Calculated properties

Calculations on a free-standing 1.81 nm thick (111) film of Ta (Im-3m) (19 atomic layers, 300 K, current along [10-1]) with RPBE on rescaled r2SCAN geometries (remark: not checked against measurements; functionals differ widely on its moments) yield a ballistic-limit G/W of 16.9 G₀/nm, a specific ballistic conductance Gb/A of 0.714 ×10¹⁵ S/m², a ballistic G/A as a fraction of the bulk value of 0.424 and a bulk-normalized conductivity (CRTA, same τ as bulk) of 0.179.
Calculations on a freestanding 0.71 nm thick membrane with (111) surface orientation, made of cubic Al3Sc (Pm-3m, no. 221) (3-layer slab at 300 K, current in the [10-1] direction) with PBEsol on rescaled r2SCAN geometries (remark: not checked against measurements) yield a ballistic-limit G/W of 3.02 G₀/nm, a specific ballistic conductance Gb/A of 0.332 ×10¹⁵ S/m², a ballistic G/A as a fraction of the bulk value of 0.576 and a bulk-normalized conductivity (CRTA, same τ as bulk) of 0.269.
With PBEsol on rescaled r2SCAN geometries, we obtain for a free-standing 0.74 nm thick (111) film of NiAl (Pm-3m) (9 atomic layers, both faces Al-terminated, with 7.1 F atoms/nm² adsorbed in an ordered layer on the top face, 300 K, current along [1-21]) (remark: not checked against measurements) a ballistic-limit G/W of 8.99 G₀/nm, a specific ballistic conductance Gb/A of 0.937 ×10¹⁵ S/m², a ballistic G/A as a fraction of the bulk value of 0.893, a bulk-normalized conductivity (CRTA, same τ as bulk) of 0.814 and a ballistic conductance relative to the clean film along the same crystal direction of 0.945.
Calculations on a freestanding 2.38 nm thick membrane with (111) surface orientation, made of cubic Au (Fm-3m, no. 225) (10-layer slab at 300 K, current in the [1-21] direction) with r2SCAN (remark: not checked against measurements) yield a ballistic-limit G/W of 25.8 G₀/nm, a specific ballistic conductance Gb/A of 0.838 ×10¹⁵ S/m², a ballistic G/A as a fraction of the bulk value of 0.968 and a bulk-normalized conductivity (CRTA, same τ as bulk) of 0.964.